We ran RPBE//rev-vdW-DF2 on adsorbed HCOOH splitting into adsorbed HCO and OH on Rh(211) predosed with 1.7 (EtCp) per nm² (slab cell with a surface area of 1.78 nm²) (remark: any barrier to entering the layer is left out) and found that its transition-state level on the energy profile, with the gas-phase reactant as zero is 0.51 eV.
When CH3CH(CH3)OH* → CH3CH(CH3)O* + H* on Mo(110) precovered with 2.7 CH2CHCH2/nm² (slab cell with a surface area of 1.12 nm²) is calculated with r²SCAN+rVV10//rev-vdW-DF2 (remark: the same calculation in rev-vdW-DF2 missed its lab check on clean surfaces' barriers; the barrier may be too high, as the path starts above the reactants' lowest state; any barrier to entering the layer is left out), the transition-state level on the energy profile, with the gas-phase reactant as zero is -0.30 eV.